DFT results

## CsPd(SO₄)₂ [P1̄, triclinic]
r²SCAN results
other spins edge below the valence band top: 0.07 eV
other spins edge above the conduction band bottom: 2.19 eV

## KCdBe₂F₈ [C2/m, monoclinic]
r²SCAN results
other spins edge below the valence band top: 0.01 eV
other spins edge above the conduction band bottom: 5.21 eV

## Fr₂PuCl₆ [P3̄m1, trigonal]
r²SCAN+U results
other spins edge below the valence band top: 0.38 eV
other spins edge above the conduction band bottom: 1.11 eV

## Ag₅InCl₁₂ [P1̄, triclinic]
r²SCAN+rVV10 results
other spins edge below the valence band top: 0.04 eV
other spins edge above the conduction band bottom: 3.11 eV

## RbPb₂CeCl₈ [P2/m, monoclinic]
r²SCAN+U results
other spins edge below the valence band top: 1.28 eV
other spins edge above the conduction band bottom: 0.48 eV

## Li2PaUO6 [R-3]
r²SCAN results
other spins edge below the valence band top: 1.86 eV
other spins edge above the conduction band bottom: 0.10 eV

## YbCd₄O(BO₃)₃ [Cm, monoclinic]
r²SCAN results
other spins edge below the valence band top: 0.01 eV
other spins edge above the conduction band bottom: 1.81 eV

## C₈H₈Br₂N₄O₂Re [C2/c, monoclinic]
r²SCAN+rVV10 results
other spins edge below the valence band top: 0.21 eV
other spins edge above the conduction band bottom: 2.86 eV

## SrVO₃ [Cmcm, orthorhombic]
r²SCAN+U results
other spins edge below the valence band top: 2.07 eV
other spins edge above the conduction band bottom: 0.09 eV

## CmVS3 [Pnma]
r²SCAN results
other spins edge below the valence band top: 0.17 eV
other spins edge above the conduction band bottom: 0.02 eV

## Ho₂CuB₄O₁₀ [P2₁/c, monoclinic]
r²SCAN+U results
other spins edge below the valence band top: 0.12 eV
other spins edge above the conduction band bottom: 3.33 eV

## AuTc(PO₄)₂ [P1̄, triclinic]
r²SCAN results
other spins edge below the valence band top: 0.21 eV
other spins edge above the conduction band bottom: 0.94 eV

## BaNbF₆ [R3̄m, rhombohedral]
r²SCAN results
other spins edge below the valence band top: 5.58 eV
other spins edge above the conduction band bottom: 0.44 eV

## K₃Ca₂UO₆ [C2/m, monoclinic]
r²SCAN+U results
other spins edge below the valence band top: 1.44 eV
other spins edge above the conduction band bottom: 0.12 eV

## Na₂Mn₂Fe(PO₄)₃ [C2, monoclinic]
r²SCAN+U results
other spins edge below the valence band top: 1.71 eV
other spins edge above the conduction band bottom: 3.10 eV

## Eu(NH₃)₂Cl₂ [C2/m, monoclinic]
r²SCAN+rVV10 results
other spins edge below the valence band top: 4.69 eV
other spins edge above the conduction band bottom: 0.15 eV

## C₁₂H₁₀Co₂O₁₁S₂ [C2/c, monoclinic]
r²SCAN+rVV10 results
other spins edge below the valence band top: 0.60 eV
other spins edge above the conduction band bottom: 0.24 eV

## Sr₂Cr(CO₃)F₅ [P2₁/c, monoclinic]
r²SCAN+U results
other spins edge below the valence band top: 0.27 eV
other spins edge above the conduction band bottom: 0.68 eV

## SrMg30MnO32 [P4/mmm]
r²SCAN+U results
other spins edge below the valence band top: 1.94 eV
other spins edge above the conduction band bottom: 0.07 eV

## Li₃VCl₆ [C2, monoclinic]
r²SCAN+U results
other spins edge below the valence band top: 0.92 eV
other spins edge above the conduction band bottom: 1.24 eV

## K₄CeY₃Se₈ [R3̄m, rhombohedral]
r²SCAN+rVV10 results
other spins edge below the valence band top: 1.48 eV
other spins edge above the conduction band bottom: 0.04 eV

## Cs₂CeU₂Se₆ [C2/m, monoclinic]
r²SCAN+rVV10 results
other spins edge below the valence band top: 1.82 eV
other spins edge above the conduction band bottom: 1.03 eV

## Sr2AgCl6 [P21/c]
r²SCAN+rVV10 results
other spins edge below the valence band top: 0.17 eV
other spins edge above the conduction band bottom: 4.48 eV

## Ba₅Fe₃W₂O₁₅ [C2/m, monoclinic]
r²SCAN+U results
other spins edge below the valence band top: 0.86 eV
other spins edge above the conduction band bottom: 1.15 eV